DFT results

1. adsorbed Sn monomer on TiN(111) with a full NH overlayer that continues the N sublattice, unreacted with the surface: RPBE (remark: the same calculation in r2SCAN+rVV10 missed its lab check; an idealized termination) energy gain on adsorption of an isolated atom, E(slab) + E(free atom) − E(adatom/slab) 1.71 eV
2. Ru(0001)-(2×2) with 0.25 ML of O in hcp sites, surface O atom (bonded to 3 Ru, and to Al of the adsorbate; 0.1 Å above the adsorbate-free surface's top heavy atom) beside intact adsorbed AlEt3, coverage 0.99 per nm²: RPBE ΔSCF on r²SCAN+rVV10 geometries (remark: its lab check passed, but had no case like this) EB(O 1s) (EF = 0, calibrated to one experimental line) 530.71 eV
3. Ge-doped polar orthorhombic Hf₀.₅Zr₀.₅O₂ (Pca2₁) with Ge on 3.12% of cation sites, stress-free, one quasi-random Zr16Hf15GeO64 cell: r²SCAN+rVV10 cell volume per cation 33.46 Å^3, mean polar displacement of the anions from their fluorite sites 0.267 Å
4. gaseous HfH3Cl, name: chlorotrihydridohafnium: ωB97M-V//ωB97X-D3(BJ) (remark: not checked against measurements) ionization energy without geometry relaxation 11.16 eV, IE_ad (rearranged cation structure) 9.07 eV, EA_vert 0.50 eV, electron affinity (adiabatic) 0.69 eV, vertical photodetachment energy of the anion 1.23 eV
5. bare C54-TiSi2(001), surface Si atom (bonded to 2 Si and 4 Ti, and to W of the adsorbate; 0.2 Å below the adsorbate-free surface's top heavy atom; one of 2 alike) beside intact adsorbed WF6, coverage 0.64 per nm²: PBEsol ΔSCF on r²SCAN+rVV10 geometries (remark: its lab check passed, but had no case like this; the thin slab distorts; the surface is metastable, as it has a lower form; at best metastable, as a reacted form is lower) EB(Si 2p3/2) (EF = 0, calibrated to one experimental line) 99.15 eV, Si 2p3/2 CLS relative to the substrate component 0.00 eV
6. gas-phase reaction TaCl5(NMe3) → TaCl5 + NMe3: a collision-limit estimate on ωB97M-V//PBE0-D3(BJ) (remark: not checked against measurements) maximum possible log10 k∞ at 200 °C, k∞ in s⁻¹ 7.1, maximum possible log10 k∞ at 300 °C, k∞ in s⁻¹ 9.1, maximum possible log10 k∞ at 400 °C, k∞ in s⁻¹ 10.4
7. reaction cyclo[CH2CHCHCHCHCH]* → C6H6* + H* on Si-terminated Mo5Si3(110): r²SCAN+rVV10//rev-vdW-DF2 (remark: not checked against measurements) surface reaction energy ΔE, each adsorbate in its own cell -0.12 eV
8. Cl-terminated α-cristobalite SiO₂(101) (4.9 Cl/nm²), reaction aniline → NHPh* + H* (by N-H scission, opening one of the surface's Si-O bonds), 1.63 nm² cell, gas at 10 Pa: transition-state theory on HSE06-D3(BJ)//r²SCAN+rVV10 (remark: r2SCAN+rVV10 missed its lab check on sticking probabilities; the product can fall back, so it assumes a further step that takes 1 s; with estimated vibrations) log10 of net reaction events per site per second at 150 °C, disregarding competing reactions -22.8, log10 of net reaction events per site per second at 250 °C, disregarding competing reactions -21.2, log10 of net reaction events per site per second at 350 °C, disregarding competing reactions -20.1, log10 of net reaction events per site per second at 450 °C, disregarding competing reactions -19.3
9. a-InGaZnO (In:Ga:Zn = 5:1:3), O atom (bonded to 2 In and 1 Ga; 2.66 Å from the defect) at an O vacancy holding one H (charge +1; as H on metal; the missing O was bonded to 3 In and 1 Ga; nearest metals Ga at 1.8 Å, In at 2.2 Å, In at 2.3 Å, In at 2.3 Å and In at 3.4 Å): DFT (r2SCAN) (remark: not checked against measurements; a learned potential made the glass; without the cell's charged background, about 0.2 eV higher per unit of positive charge; with the core hole its sign may differ) initial-state O 1s binding energy relative to the average for oxygen in the defect-free film 0.04 eV, ΔEB(O 1s, initial state) with respect to the same site in the defect-free cell 0.09 eV
10. bixbyite dysprosium sesquioxide, Cl interstitial (Clᵢ): hybrid DFT (HSE06) (remark: a lower state may be missing; the guest may have taken a host atom's site; this method missed its lab check) q_min (lowest stable charge state) -1 e
11. Cu(111) (clean surface), ordered monolayer of the alkyne C20H38 (R-C≡CH → RCC* + ½ H2, R = octadecyl), 5.21 molecules per nm², 2 per cell: rev-vdW-DF2 gauche defect count of the molecular tails 0 per cell, avg. no. of bonds to substrate 4.5 per molecule, average adsorbate–substrate bond length d(C–Cu) 2.17 Å
12. appearance of O⁺ from gaseous Nb(O)H under electron impact (co-products: NbH + 2 e⁻): PBE0-D3(BJ)//ωB97X-D3(BJ) (remark: not checked against measurements) thermochemical threshold at 0 K 21.19 eV
13. pristine monoclinic HfO₂(1̄11), C atom (bonded to 3 H and N; one of 4 alike) of intact adsorbed SiMe2(NMe2)2, coverage 0.76 per nm²: PBEsol ΔSCF on r²SCAN+rVV10 geometries (remark: not checked against measurements; at best metastable, as a reacted form is lower) change in C 1s binding energy from that of C bonded to one N and 3 H in bis(dimethylamino)dimethylsilane vapour 0.03 eV
14. AlN, Bi atom occupying an Al lattice site, defect conc. 1E20/cm³, charge 0: HSE06 (partly with r²SCAN force constants) + T-matrix and Boltzmann transport (remark: the same calculation in r2SCAN missed its lab check) average phonon-defect scattering rate at 2 THz 190 ns⁻¹, average phonon-defect scattering rate at 3 THz 260 ns⁻¹, average phonon-defect scattering rate at 4 THz 81 ns⁻¹, average phonon-defect scattering rate at 6 THz 87 ns⁻¹, average phonon-defect scattering rate at 8 THz 120 ns⁻¹, average phonon-defect scattering rate at 12 THz 120 ns⁻¹
15. gas-phase ion-pair formation e⁻ + B(tBu)Cl2 → BCl2⁻ + tBu⁺ + e⁻: CCSD(T)//ωB97X-D3(BJ) (remark: not checked against measurements) thermochemical threshold at 0 K 9.55 eV
16. MoSi₂ (moly disilicide), step edge parallel to [11̄1] between (110) terraces, C11b structure, unreconstructed, one layer high, from the vicinal (4 3 -1) surface with terraces 13.7 Å wide, second lowest-energy edge termination in PBEsol at midway chemical potentials, whose least coordinated atom is Si with 5 neighbours, with 1 more Si atom per period than the crystal and its terraces would have: r²SCAN+rVV10 on rescaled PBEsol geometries (remark: such dipoles came out smaller than the few measured ones) step dipole moment per repeat unit (positive when it reduces the work function) -0.700 D
17. N solute at the Σ9 (221)[11̄0] STGB in fcc Ir, interstitial, 2.25 solute atoms per nm²: PBEsol + spin-orbit coupling + Landauer transport (remark: the same calculation in r2SCAN missed its lab check on pure metals' clean boundaries; may not be converged) ΔRA relative to the clean boundary 0.033 fΩ m², resistance-area product 0.705 fΩ m², average reflection probability R 56.9 %, area-normalised Landauer conductance, G/A 0.8069 ×10¹⁵ S/m²
18. WO₂* → WO* + O* on W(110): harmonic transition-state theory on optB88-vdW//rev-vdW-DF2 (remark: the same calculation in rev-vdW-DF2 missed its lab check on barriers) log10 of the forward rate constant in s⁻¹ at 200 °C 3.0, log10 of the forward rate constant in s⁻¹ at 300 °C 4.7, log10 of the forward rate constant in s⁻¹ at 400 °C 6.0, log10 kb (s⁻¹ per site, unit coverages) at 300 °C 6.9, log10 of the reactive sticking coefficient at 300 °C 0.0
19. Na-for-W substitution in amorphous WN, mean over sites: RPBE on r²SCAN geometries (remark: not checked against measurements; a learned potential made the glass; only 2 sites gave a value; sites were chosen for an easy hop of the host's atom) binding energy of the solute–V_W pair at neighbouring sites (positive = bound) 0.05 eV
20. Sn substituting for W adjacent to V_Se in free-standing monolayer 2H-WSe₂: r²SCAN+rVV10 (remark: a lower bound, as the guest's own compounds aren't counted; not checked against measurements) neutral defect formation energy under W-rich conditions, with μ_Sn referenced to α-Sn 5.02 eV, neutral defect formation energy under Se-rich conditions, with μ_Sn referenced to α-Sn 4.21 eV
21. HfCl₄ adsorbed on a β-Si₃N₄(101̄0) surface terminated with 4.5 NH₂ nm⁻² and 4.5 NH nm⁻², coverage 0.76 per nm², intact: rev-vdW-DF2//r²SCAN+rVV10 (remark: not checked against measurements) adsorption energy, defined as E(adsorbate/surface) − E(surface) − E(free adsorbate) -1.86 eV
22. gaseous SnCl3(OtBu), name: (tert-butoxo)trichlorotin: binary-encounter-Bethe (BEB) theory on Hartree-Fock orbitals with an ωB97M-V threshold (remark: not checked against measurements) total ionization cross section at an incident electron energy of 100 eV 22.5 Å², total ionization cross section at an incident electron energy of 200 eV 17.9 Å², total ionization cross section at an incident electron energy of 500 eV 10.4 Å², total ionization cross section at an incident electron energy of 1000 eV 6.31 Å²
23. a-InGaZnO (In:Ga:Zn = 2:1:3), O atom (bonded to 4 In; 3.81 Å from the defect) at interstitial H (charge +1; as a hydroxyl; nearest metals Zn at 2.3 Å, In at 2.3 Å, Zn at 2.4 Å, Ga at 2.7 Å and Zn at 3.0 Å): DFT (r2SCAN) (remark: such values missed their lab check; a learned potential made the glass; the sign means little, as η is near 1) ¹⁷O NMR quadrupolar coupling parameter C_Q -1.37 MHz, η (EFG) 0.95
24. unfunctionalized (101̄0) face of ZnO in the wurtzite structure, N atom (in C3H8N; bonded to 2 C, and to 2 Zn of the surface) of the adsorbed product of the step Hf(NEtMe)4 → Hf(NEtMe)3* + NEtMe*, coverage 0.75 per nm²: r²SCAN+rVV10 (remark: the product may have lower forms) smallest bonded N–C distance 1.47 Å, maximum N–C bond length 1.48 Å, N–Zn bond length to the surface 2.05 Å, height above the topmost non-hydrogen atom of the adsorbate-free surface 1.6 Å